Computed values

## one added water molecule (whole or as two hydroxyls) in amorphous In-Ga oxide (In:Ga = 3:1), at a site beside a void where it rests at charge 0 as two hydroxyls, with O bonded to In at 2.17 Å, In at 2.21 Å, In at 2.23 Å, and O bonded to Ga at 1.86 Å, Ga at 2.17 Å, Fermi level at the conduction band minimum, against water vapour
HISS results
remark: a learned potential made the glass; not checked against measurements, and a related check on crystals missed; without dispersion; one site in one model
formation energy at charge 0: -0.49 eV